Computed values

C on Si's site near the interface of nitrided SiO2 on the polar faces of 4H-SiC, SiO₂/C-face 4H-SiC(000-1) after nitridation, within the amorphous SiO₂ layer 1.9 Å from interface 2, bonded neighbors of the site: 4 O; HISS (remark: one site in one model; shallow levels aren't counted; includes a wider rearrangement of the stack; its rebonding leaves an atom further out short of a bond; involves a charge that breaks a bond of the interface's own); equilibrium defect charge at E_F − E_V = 0, referenced to the 4H-SiC valence band: 2 e; stable defect charge in the n-type limit (E_F = E_CBM) of 4H-SiC: -2 e